Simulation summary

p(2×2)-reconstructed Si(100) slab (initially adsorbate-free, tilted dimers) with F added at a surface density of 8.5 nm⁻², recoil ejection of F from the surface, 1.18 nm² slab at 0 K, outermost F with 1 bond to substrate Si, launched at 6.833 eV along the outward normal, single run
functional: r2SCAN molecular dynamics
kinetic energy of the F along the normal (at 6.78 fs): 5.10 eV
kinetic energy of the F along the normal (at 15.08 fs): 3.11 eV
kinetic energy of the F along the normal (at 25.89 fs): 1.74 eV
kinetic energy of the F along the normal (at 37.49 fs): 1.11 eV
kinetic energy of the F along the normal (at 54.84 fs): 0.74 eV
kinetic energy of the F along the normal (at 74.4 fs): 0.58 eV